DFT results

AgInSTe (Cc) | HSE12 | theoretical band gap 1.45 eV